Simulation summary

Ba4HfGe3O12 [P4/mmm] by PBEsol => Hill shear modulus 112.2 GPa, Young's modulus (Voigt–Reuss–Hill average) 275.1 GPa, Poisson's ratio from the Hill-averaged bulk and shear moduli 0.227, longitudinal wave speed c_L in a polycrystal 6.472 km/s, shear sound speed (polycrystalline) 3.849 km/s